MgCd$_2$HgS$_4$ [Pm], +2.4% axial strain along [001] at fixed cross-section by MS-PBEl → energy relative to the unstrained cell 3.108 meV/atom, uniaxial stress, positive in tension 1.858 GPa
NaAg2InCl6 [R3] by HSE → formation energy -1.13 eV per atom
HfSTe [P-3m1] by r2SCAN+rVV10 → volume 26.2 Å³ per atom
InGaS2 [R3m] by HSE06+D3(BJ) → computed smallest direct gap 1.978 eV
PbMgSnHgTe$_4$ [P2/m] by vdW-DF3-opt1 → formation energy -0.36 eV per atom
delafossite AgAlO$_2$ [R$\bar{3}$m], [0001]–[11$\bar{2}$0] shear strain: +1.5% by PET-OMat-S+D3(BJ) (machine-learned potential) → energy relative to the unstrained cell 0.133 meV/atom, shear stress 0.281 GPa
half-Heusler NbCoSn by r²SCAN → shear modulus (Hill average) 85.32 GPa, Young's modulus (Hill average) 219.2 GPa, elastic constant C11 317.6 GPa, elastic constant C12 95.68 GPa, elastic constant C44 71.49 GPa
CuBSSe [Cc] by HSE → transverse speed of sound in a polycrystal 3.408 km/s, elastic Debye temperature 452.6 K
Zr$_2$Ni$_2$Sn [Cmmm] by MACE-MPA-0 (machine-learned potential) → shear modulus (Hill average) 50.98 GPa, Young's modulus (Hill average) 132.8 GPa, Poisson's ratio (Hill average) 0.303, longitudinal speed of sound in a polycrystal 4.789 km/s, transverse speed of sound in a polycrystal 2.547 km/s, elastic Debye temperature 325.2 K
Rh$_4$GaAlSn$_2$ [Pmmm] by HSE12s → lowest optical phonon at the zone centre (negative if imaginary) 74.88 cm⁻¹
La$_2$MgZnN [P4/mmm], at 3 gigapascals by SevenNet-l3i5 (machine-learned potential) → volume 21.8 Å³ per atom
chalcopyrite ZnGeP2 [I-42d], +1% biaxial strain in the (110) plane, other dimensions held by SevenNet-0 (machine-learned potential) → energy relative to the unstrained cell 1.945 meV/atom, mean in-plane stress, positive in tension 1.483 GPa
VTi$_3$Si$_2$Ge$_2$ [Pmmm] by HSE → density of states within about 0.2 eV of the Fermi level 0.430 states/eV per atom
Li$_2$ScO$_2$F [P$\bar{3}$m1] by GGA-PBEsol → mean electron effective mass 1.27 electron masses
Rb$_2$MnBr$_4$ [I4/mmm] by MACE-MPA-0 (machine-learned potential) (remark: not the ground state) → lowest optical phonon at the zone centre (negative if imaginary) 39.65 cm⁻¹
CuZn$_2$Ga [P4/mmm] by WC → formation energy -0.01 eV per atom
FePdPt$_2$ [P4/mmm], +0.75% [110] uniaxial strain by r²SCAN → volume 14.6 Å³ per atom
CoPdCu [Imm2] by r²SCAN → formation energy 0.05 eV per atom
Rh2PdZn3 [P4/mmm], at 8 GPa by r2SCAN+D3(BJ)-ATM → volume 12.9 Å³ per atom
Cd2In3AlO8 [R-3m] by GGA-PBEsol → formation energy -1.73 eV per atom
1T-HfSe2 [P-3m1], -3.6% biaxial strain in the (0001) plane by r2SCAN+D3(BJ) → volume 23.8 Å³ per atom
YInGe$_2$O$_7$ [C2], (001)-plane biaxial strain: +2% by HISS → computed band gap 5.59 eV
AlN [F$\bar{4}$3m], -3% [110] uniaxial strain by r²SCAN → density 3.320 g/cm³, mean distance to the nearest neighbour 1.875 Å, shortest distance from N to its first shell of neighbours 1.875 Å, longest distance from N to its first shell of neighbours 1.889 Å, mean transverse strain 0.656 % [lab value: unstrained AlN (point group 6mm, P63mc): density 3.26 g/cm³]
Tl$_3$TeBr [C2/m], (100)-plane biaxial strain: +3% by SevenNet-l3i5 (machine-learned potential) → energy relative to the unstrained cell 1.680 meV/atom, mean in-plane stress, positive in tension 0.187 GPa